Calculated properties

According to r2SCAN meta-GGA, Cu2K2TeO6 (#12) has a formation energy of -1.26 eV/atom.
At the PBE+U level, LiMnFeO3 (C222) shows a formation energy of -1.95 eV/atom.
At the GGA-PBE level, Fe2CeB5C (#44) shows a formation energy of -0.41 eV/atom.
According to r²SCAN+rVV10, AcSn2Br7 (P21/m) has a formation energy of -1.45 eV/atom.
At the r2SCAN meta-GGA level, Y2Cu2In (P4/mbm) shows a formation energy of -0.43 eV/atom.
At the r2SCAN meta-GGA level, Lu3O4Cl (#8) shows a formation energy of -3.60 eV/atom.
According to r²SCAN+rVV10, PdO2 (P-3m1) has a formation energy of -0.47 eV/atom.
According to r²SCAN+U, Al2VO8P (#17) has a formation energy of -2.84 eV/atom.
According to GGA-PBE, SrLi2Cl4 (#40) has a formation energy of -2.13 eV/atom.
At the r²SCAN+D3 level, H3P2OBr3 (Cm) shows a formation energy of -0.47 eV/atom.
According to PBE+D3, trifluorosulfonium tetrafluoroborate (#160) has a formation energy of -2.20 eV/atom. In experiments on (SF3)(BF4) (phase not stated), the formation enthalpy is -2025 kJ/mol (298 K).
At the r2SCAN meta-GGA level, InMnY (#74) shows a formation energy of -0.37 eV/atom.
According to r2SCAN meta-GGA, U2YbON2 (#139) has a formation energy of -2.02 eV/atom.
At the r2SCAN meta-GGA level, Rb2InH2(BH4) (P21/m) shows a formation energy of -0.34 eV/atom.
According to r2SCAN meta-GGA, TaNaS2 (#194) has a formation energy of -1.36 eV/atom.
At the r2SCAN meta-GGA level, ZnCuLi4O4 (#25) shows a formation energy of -1.66 eV/atom.